Simulation summary

SiO$_2$ on (001) silicon (model 2), Si atom (bonded to 3 O at 1.60 to 1.77 Å and 1 Si at 2.35 Å; 2.5 Å from the defect's centre; 0.6 Å into the amorphous SiO2 from the interface) at a Si dangling bond (backed by three O) (charge +1; 1.5 Å into the amorphous SiO2 from the interface) in a stack
functional: HSE06 ΔSCF
remark: atoms' shifts narrowly missed their lab check; one small model of the interface; the frozen core made Si's shifts 12% too large in test molecules; includes this model's interface dipole
Si 2p BE shift (zero at the mean line inside defect-free Si): 3.81 eV